Simulation summary

* cyclo[CH(SiCl)CHCHCHCH] adsorbed on Si-terminated NbSi2(10-12): rev-vdW-DF2 shortest Si–Nb bond length between adsorbate and surface 2.62 angstrom, minimum Si-Si bond length between adsorbate and surface 2.76 angstrom, shortest C–Si bond length between adsorbate and surface 1.95 angstrom, Cl–Si bond length in the adsorbate 2.20 angstrom, Si–C bond length in the adsorbate 1.96 angstrom, maximum C–C bond distance in the adsorbate 1.55 angstrom